We ran r²SCAN+rVV10 on InGePS [P6_3mc, No. 186] and found that its shear modulus G is 22 GPa and its Young's modulus is 53 GPa. We ran r2SCAN on the (40-1) face of SnLaPb2NaSe5 [Cm, No. 8] and found that its surface formation energy is 0.3 J/m². We ran r2SCAN on Re2TaTi [P4/mmm, No. 123] and found that its cell volume per atom is 16 A^3/atom. When SnZn3K2P4 [Cm, No. 8] is calculated with r2SCAN, the r2SCAN phonon thermal conductivity in the a direction at 300 K from Boltzmann transport theory is 1.28 W/(m K), the κL along b at 300 K (r2SCAN, phonon BTE) is 3.10 W/(m K), the c-axis phonon thermal conductivity κph at T = 300 K (Boltzmann transport equation, r²SCAN meta-GGA) is 2.72 W/(m K), the mean free path above which phonons carry half of the heat at 300 K (Boltzmann transport, r²SCAN) is 17.4 nm, the Tr(κL)/3 of the isotopically pure material at 300 K (BTE, r2SCAN functional) is 2.31 W/(m K) and the r2SCAN BTE 4ph share of heat-carrying phonon scattering at T = 300 K is 22.0 %. We ran r2SCAN on BeSr4Si3B2O14 [P-42_1m, No. 113] (spin polarisation off) and found that its cell volume per atom is 12 A^3/atom. When the (11-20) face of PdMgO3 [R3c, No. 161] is calculated with r²SCAN+rVV10, the ionisation energy is 6.6 eV. We ran r2SCAN on Ag2LiSb [I4/mmm, No. 139] and found that its r.m.s. velocity on the Fermi surface is 7.40 10⁵ m/s, its ħω_p,a is 3.66 eV, its plasma frequency ωp along b is 3.66 eV and its unscreened plasma frequency along c is 4.57 eV. We ran r2SCAN on TcNb9Hf2 [C2/m, No. 12] and found that its cell volume per atom is 18 A^3/atom. We ran r²SCAN+rVV10 on CsSbCl3 [Pm-3m, No. 221] and found that its ħω_p,a is 4.41 eV, its plasma frequency ωp along b is 4.41 eV, its unscreened plasma frequency along c is 4.41 eV and its maximum plasma frequency over all directions is 4.41 eV. When PdGeO4 [Cmmm, No. 65] is calculated with r2SCAN, the density is 6.75 g/cm3, the energy above the convex hull of competing phases is 41 meV atom⁻¹ and the energy of cohesion is 4.32 eV/atom. We ran r2SCAN on PtTe2 [P-3m1, No. 164] and found that its r.m.s. velocity on the Fermi surface is 6.53 10⁵ m/s, its ħω_p,a is 4.39 eV, its plasma frequency ωp along b is 4.39 eV and its unscreened plasma frequency along c is 4.10 eV. We ran r2SCAN on Co4ZrLu [F-43m, No. 216] and found that its largest atom-resolved magnetic moment is 1.35 Bohr magnetons, its magnetic polarization J is 0.51 T, its unsigned degree of spin polarisation at EF is 25 % and its energy of the lowest non-ferromagnetic order relative to the ferromagnetic state is 40.9 meV per magnetic atom. When LiAgV2Te3 [P63mc] is calculated with HSE06, the calculated VBM–CBM gap is 1.9 eV. We ran r2SCAN on Zr2Mg3 [I4/mmm, No. 139] and found that its total magnetic moment per atom is 0.0 μB/atom. We ran r2SCAN on SnBa3O [Imma, No. 74] and found that its bulk modulus B0 is 40 GPa. When SbAs2Se6 [C2/c] is calculated with r²SCAN+rVV10, the bulk modulus B0 is 29 GPa. When Ti8O5N3F8 [P4/mmm, No. 123] (wavelength: 555, thickness: 200) is calculated with PBEsol, for the best-conducting or the mean polarisation, the lowest plasmon excitation energy (polarization-averaged or polarized along the best-conducting direction) is 1.94 eV. When C49 HfSi2 [Cmcm] is calculated with r2SCAN, the plasma frequency anisotropy ωp,mid/ωp,max along the principal axes is 0.92, the solar-weighted absorptance of a planar surface is 46 %, the T_vis (daylight, 200 nm thick film) is 0.00 %, the −ε1/ε2 at 555 nm is 0.00, the 555 nm reflectivity is 53 % and the polarization-dependent reflectance difference (555 nm) is 4 points. We ran Meep, on r²SCAN on Au2Pd5O8 [Immm, No. 71] and found that its wire-grid polarizer extinction ratio at 193 nm is 26.9 dB and its wire-grid polarizer transmittance at 193 nm is 28 %. We ran r²SCAN+U on MoFeO3 [R3c, No. 161] and found that its density is 5.96 g/cm3 and its energy above the convex hull of competing phases is 27 meV atom⁻¹. We ran Boltzmann equation in r²SCAN+rVV10 on Ga3Te2Se [Cmcm, No. 63] (temperature: 300) and found that its BTE-calculated mean phonon thermal conductivity κph at 300 K using the r²SCAN functional is 10.21 W/(m K), its lattice thermal conductivity along the least conductive direction at 300 K (BTE, r2SCAN) is 1.39 W/(m K), its max/min LTC anisotropy at 300 K (DFT-r2SCAN + BTE) is 10.84, its average relative linewidth ⟨Γ/ω⟩ at 300 K from the r2SCAN phonon Boltzmann equation is 0.67 % and its wave-like tunneling fraction of the lattice thermal conductivity at 300 K from the Boltzmann transport equation with r2SCAN is 0.93 %. We ran r²SCAN+U+rVV10 on LiCuO2 [I41/amd] and found that its density is 5.15 g/cm3 and its energy above the convex hull of competing phases is 30 meV atom⁻¹. When Sn3PbO8 [C222, No. 21] is calculated with r²SCAN+rVV10, the cell volume per atom is 14 A^3/atom. When Tc2ZrSc [Fm-3m, No. 225] is calculated with PBEsol, the cell volume per atom is 17 A^3/atom. We ran r2SCAN on NdTeCl [P4/nmm] (carriers: electrons, per-atom: 0.1) and found that its superconducting critical temperature Tc with 0.1 added electrons per atom in r2SCAN is 3.9 K, its superconducting critical temperature Tc at an electron doping of 0.1 per atom (anisotropic theory, r2SCAN) is 4.6 K, its λ (r2SCAN, electron doping of 0.1 e/atom) is 0.71 and its ω_log (r2SCAN, electron doping of 0.1 e/atom) is 9.6 meV. We ran r²SCAN+rVV10 on the (101) face of Cs2TeSe2 [Cmc2_1, No. 36] and found that its surface formation energy is 0.3 J/m². We ran r2SCAN on MgAg2SiTe4 [I-42m, No. 121] and found that its shear modulus G is 14 GPa and its Young's modulus is 38 GPa. When Hg4AuPd3Sc4 [P4mm, No. 99] is calculated with r2SCAN, the cell volume per atom is 19 A^3/atom. We ran r²SCAN+U on RhCuO2 [P6_3/mmc, No. 194] and found that its κph,a (300 K, r2SCAN+U BTE) is 75.55 W/(m K), its κ_lat,b (300 K, BTE, r²SCAN+U) is 75.55 W/(m K), its lattice thermal conductivity along the c axis at 300 K (BTE, r2SCAN+U) is 62.26 W/(m K), its maximum directional κL at 300 K from the r2SCAN+U phonon Boltzmann transport equation is 75.55 W/(m K), its mean free path at which the normalized cumulative κph reaches 0.5 at 300 K in r²SCAN+U BTE calculations is 97.9 nm and its average lattice thermal conductivity of the isotopically pure crystal at 300 K (BTE, r2SCAN+U) is 74.02 W/(m K). When MoTe3O9 [P31c, No. 159] is calculated with r²SCAN+rVV10, quasi-harmonic to first order, the r2SCAN-calculated average linear thermal expansivity at T = 300 K is 11.8 ×10⁻⁶ K⁻¹, the average linear thermal expansion coefficient from 300 to 1000 K calculated with r2SCAN is 12.6 ×10⁻⁶ K⁻¹, the thermodynamic Gruneisen parameter γth at T = 300 K from the r2SCAN meta-GGA is 0.79, the constant-volume thermal pressure coefficient at 300 K from the r2SCAN functional is 1.81 MPa/K, the coefficient of thermal expansion αa in the a direction at 300 K calculated with r2SCAN is 10.1 ×10⁻⁶ K⁻¹ and the r2SCAN b-axis CTE at 300 K is 10.1 ×10⁻⁶ K⁻¹. When Ca4N2F [P4/mmm, No. 123] is calculated with r2SCAN, the cell volume per atom is 18 A^3/atom. When AcKS2 [P4/mmm, No. 123] is calculated with HSE06, the calculated VBM–CBM gap is 1.3 eV.